Simulation summary

We ran r2SCAN+rVV10 on C5Cl8F4N2O (space group C2/c, monoclinic) and found that its mean distance from the Cl site to its first shell of neighbours is 1.771 Å.
When C24Cl16N2 (space group P21/c) is calculated with r2SCAN+D3(BJ), the mean distance from the Cl site to its first shell of neighbours is 1.715 Å.
We ran r2SCAN+D3(BJ) on SbOCl3 (space group C2/m) and found that its mean distance from the Cl site to its first shell of neighbours is 2.842 Å.
When C6Cl6 (space group P21/c) is calculated with r2SCAN+D3(BJ), the mean distance from the Cl site to its first shell of neighbours is 1.710 Å.
We ran r2SCAN on the calcium titanium chloride CaTiCl5 (space group C2/c, monoclinic) and found that its mean distance from the Cl site to its first shell of neighbours is 2.420 Å.
We ran r2SCAN+D3(BJ) on C6Cl4S4 (space group P21/c) and found that its mean distance from the Cl site to its first shell of neighbours is 1.699 Å.